DFT results

| formula | case | functional | quadrupole coupling eQVzz/h of ⁶⁷Zn [MHz] | net spin on the atom (in its Voronoi cell) [electrons] |
|---|---|---|---|---|
| zinc monoxide | manganese replacing zinc (Mn_Zn), charge +2, spin 3/2, about Cs symmetry, nucleus: Zn with 4 O at 1.93 to 2.13 Å, 3.32 Å from the atom with the most spin, mean of 2 alike | PBEsol on HSE06 geometries | 24.7 | 0.007 |